First-principles data

At the r2SCAN level, Ag segregant at the coincidence interface between Rh(111) and β-Si₃N₄(0001) (substituting for Rh 0.9 Å from the interface plane, one solute atom per 1.56 nm², matched at 25:3 surface cells, rotated by 30°, Si₃N₄ strained by 2% and 2%) (remark: not checked against measurements; an idealized interface, with no sites tried inside the Si3N4) shows a dopant or impurity segregation energy, bulk Rh substitutional site as zero (negative if trapped) of -0.69 eV.
According to r2SCAN, Mg at the coherent interface of Rh(111) with Ru(0001) (one solute atom per 0.75 nm², matched at 1:1 surface cells, rotated by 0°, Ru strained by -0.6% and -0.6%) (remark: not checked against measurements; an idealized interface, with no sites tried inside the Ru) has a solute segregation energy to the lowest-energy site from a substitutional site in bulk Rh (negative if bound) of 0.01 eV.
At the r2SCAN level, P at the coincidence interface of Rh(111) with O-terminated α-quartz SiO2(0001) (substituting for Rh 0.4 Å from the interface plane, one solute atom per 0.81 nm², matched at 13:4 surface cells, rotated by 13.9°, SiO2 strained by -1.5% and -1.5%) (remark: not checked against measurements; an idealized interface, with no sites tried inside the SiO2; a lower, rearranged form isn't counted; may depend strongly on the coverage) shows a dopant or impurity segregation energy, bulk Rh substitutional site as zero (negative if trapped) of -1.42 eV.
At the RPBE level, Mg solute at the Σ3 (111)[1-10] STGB in fcc Rh (one impurity atom per 0.75 nm²) (remark: the same calculation in r2SCAN missed its lab check) shows a solute segregation energy to the lowest-energy site from a substitutional site in bulk Rh (negative if bound) of -0.08 eV.
At the r2SCAN level, interfacial Cu at coincident Rh(111)/w-AlN(000-1) (N-terminated) (most open Rh site, solute density 1/0.75 nm⁻², coincidence cell 4:3, twist 30°, ε(AlN) = -0.1%, -0.1%) (remark: not checked against measurements; an idealized interface, with no sites tried inside the AlN) shows a dopant or impurity segregation energy, bulk Rh substitutional site as zero (negative if trapped) of -0.51 eV.
At the r2SCAN level, zirconium at the coincidence-lattice interface of rhodium (111) with the aluminum-terminated (0001) face of α-phase Al₂O₃ (area per solute 0.75 nm², supercell with 3:1 surface cells, rotation angle 30°, in-plane strains in Al₂O₃ of -2.2% and -2.2%) (remark: not checked against measurements; an idealized interface, with no sites tried inside the Al2O3; the cell's two interfaces act on each other across the thin layer; a lower structure may exist; a lower, rearranged form isn't counted; the host has moments that may be an artifact) shows a solute segregation energy to the lowest-energy site from a substitutional site in bulk Rh (negative if bound) of -0.37 eV.
According to r2SCAN, interfacial Ni in the Rh(111)/N-TaN(0001) coincidence interface (N-terminated TaN, WC structure type) (substitutional at the Rh site under greatest compression, 1.00 nm² per solute, 16:13 supercell matching, rotation 13.9°, in-plane strain in TaN of 1.5% and 1.5%) (remark: not checked against measurements; an idealized interface, with no sites tried inside the TaN) has a dopant or impurity segregation energy, bulk Rh substitutional site as zero (negative if trapped) of -0.30 eV.
At the r2SCAN level, Al at the Rh(111)/Ti(0001) coincidence interface (area per solute 1.00 nm², surface cell ratio 16:13, relative rotation 13.9°, residual Ti strain 1.6% / 1.6%) (remark: not checked against measurements; an idealized interface, with no sites tried inside the Ti) shows a solute segregation energy to the lowest-energy site from a substitutional site in bulk Rh (negative if bound) of 0.03 eV.
At the r2SCAN level, the Rh(111)/Si-terminated 3C-SiC(111) coincidence interface containing Ru (most open Rh site, solute density 1/0.75 nm⁻², coincidence cell 4:3, twist 30°, ε(SiC) = 0.7%, 0.7%) (remark: not checked against measurements; an idealized interface, with no sites tried inside the SiC) shows a dopant or impurity segregation energy, bulk Rh substitutional site as zero (negative if trapped) of 0.41 eV.